First-principles data

## CuTl₂LiS₂ in No. 72
r2SCAN+rVV10 results
absolute value of eQV_zz/h at the sulfur nucleus: 7.21 MHz
highest S NQR frequency: 3.88 MHz

## C₁₄H₁₇ClN₂O₃ in No. 2
r2SCAN+rVV10 results
minimum H–N interatomic distance: 1.03 Å
minimum C–H interatomic distance: 1.08 Å
minimum C–O interatomic distance: 1.22 Å
minimum N–N interatomic distance: 1.29 Å
minimum C–N interatomic distance: 1.33 Å
minimum C–C interatomic distance: 1.39 Å

## HfTiAg4 in P4/mmm
r2SCAN results
saturation magnetization: 0.044 T
P(E_F): 17 %

## VRb₃O₂S₂ in No. 42
r2SCAN+rVV10 results
principal component of the electric field gradient at the vanadium site: -3.05 ×10²¹ V/m²
EFG asymmetry (V): 0.70
absolute value of eQV_zz/h at the vanadium nucleus: 3.84 MHz
highest V NQR frequency: 0.779 MHz
principal component of the electric field gradient at the oxygen site: -1.97 ×10²¹ V/m²
EFG asymmetry (O): 0.58

## K2CeBr2Cl4 in C2/m
r2SCAN + spin-orbit coupling results
magnitude of the valence-band spin splitting: 0.00 meV
linear-in-k valence-band spin-splitting parameter: 0.00 eV Å
CB spin splitting: 0.00 meV
coefficient α of the linear-in-k spin splitting in the conduction band: 0.00 eV Å

## FeSn(PO4)2 in P21/m
r2SCAN+U shifted to the HSE06 gap results
static refractive index n(0): 1.73
high-frequency relative permittivity: 3.00
index of refraction n for 589 nm light: 1.76
Δn (long-wavelength limit): 0.021
589 nm birefringence: 0.028
direct absorption edge (α = 1 μm⁻¹): 4.30 eV

## Pd₂AgTe₄ in No. 10
r2SCAN+rVV10 results
stiffness coefficient c46: 4.8 GPa

## LaBa₂B₁₈ in No. 123
r2SCAN results
electron occupation of the 5p subshell per barium atom: 5.9
centre of gravity of the occupied Ba 5p states with respect to the Fermi energy: -12.91 eV
electron occupation of the 5d subshell per lanthanum atom: 1.6
centre of gravity of the occupied La 5d states with respect to the Fermi energy: -4.53 eV
electron occupation of the 4f subshell per lanthanum atom: 0.2
centre of gravity of the occupied La 4f states with respect to the Fermi energy: -2.91 eV

## CrMoHf in No. 74
r2SCAN results
Cr spin moment magnitude (with SOC): 1.91 μ_B

## PbSrTl₂O₆ in No. 146
r2SCAN results
hole effective mass m_h* in the (001) plane: 9.3 m_e
m_h* (∥ c): 5.9 m_e

## CuCs₄Sb₂Cl₁₂ in No. 12
r2SCAN+U+rVV10 results
E_above_hull: 0.0 meV atom⁻¹
mass density: 3.72 g/cm^3
SOC-corrected formation energy: -1.594 eV per atom

## Np₂O₂BrCl in No. 99
r2SCAN shifted to the HSE06 gap results
static refractive index n(0): 2.18
high-frequency relative permittivity: 4.75
index of refraction n for 589 nm light: 2.29
Δn (long-wavelength limit): 0.103
589 nm birefringence: 0.146
direct absorption edge (α = 1 μm⁻¹): 2.76 eV

## ZnTi₈ in No. 139
r2SCAN results
Bader partial charge averaged over Ti sites: 0.21 e
Bader partial charge averaged over Zn sites: -1.54 e

## BaZnGaGe2 in I-4m2
r2SCAN results
density of electronic states at ε_F: 0.20 per eV per atom

## Nb₂Bi₂SrO₉ in No. 36
r2SCAN results
bulk-to-shear modulus ratio: 1.32
v_l: 4.51 km s⁻¹
sound velocity v_T (shear mode): 2.77 km s⁻¹
average sound velocity: 3.05 km s⁻¹
T_Debye: 378 K
glass limit of κ_lat: 0.97 W m⁻¹ K⁻¹

## Cu3Sn in R-3m
r2SCAN results
width of the photon-energy range with hyperbolic dispersion: 0.00 eV
average interband contribution to Im(ε) in the 800–2500 nm range: 64